compound, symmetry, theory, result
CsGaPH, #156, DFT (PBEsol), lowest ω_opt(Γ) (< 0 if imaginary) 72.49 cm⁻¹; mean electronic dielectric constant ε∞ 7.270; n∞ (orientational average) 2.696
SrAsH, #11, hybrid DFT (HSE06), cell parameter a 4.376 angstrom; unit cell dimension b 4.786 angstrom; lattice parameter c 6.474 angstrom; calculated density 4.042 g cm⁻³; avg. NN distance rNN 1.942 angstrom; lattice parameter β (conventional cell) 97.58 °